First-principles data

AgRhS2 (Fd-3m); DFT-r2SCAN (remark: without LO-TO splitting); highest Γ-point phonon frequency 320 cm^-1
Li2ThN2 (P-3m1); DFT-r2SCAN (remark: without LO-TO splitting); highest Γ-point phonon frequency 550 cm^-1
SrB6O10 (P31); r²SCAN+rVV10 (remark: without LO-TO splitting); highest Γ-point phonon frequency 1487 cm^-1
Cs2HfO3 (Cmcm); DFT-r2SCAN (remark: without LO-TO splitting); highest Γ-point phonon frequency 703 cm^-1
Zr2TiGeO8 (Cmmm); DFT-r2SCAN (remark: without LO-TO splitting); highest Γ-point phonon frequency 800 cm^-1
Sc2Cr3O12 (Pbcn); DFT-r2SCAN (remark: without LO-TO splitting); highest Γ-point phonon frequency 1065 cm^-1
Cs2TlGaF6 (Fm-3m); DFT-r2SCAN (remark: without LO-TO splitting); highest Γ-point phonon frequency 525 cm^-1
Sr3Cu2Sc2O5S2 (I4/mmm); DFT-r2SCAN (remark: without LO-TO splitting); highest Γ-point phonon frequency 745 cm^-1
MgBeC (P4/nmm); DFT-r2SCAN (remark: without LO-TO splitting); highest Γ-point phonon frequency 782 cm^-1
Ba3Ga3Si2AsO14 (P321); DFT-r2SCAN (remark: without LO-TO splitting); highest Γ-point phonon frequency 1001 cm^-1
FeSeS (P213); DFT-r2SCAN (remark: without LO-TO splitting); highest Γ-point phonon frequency 388 cm^-1
Rb2GeI2Br2 (Fmm2); r²SCAN+rVV10 (remark: without LO-TO splitting); highest Γ-point phonon frequency 99 cm^-1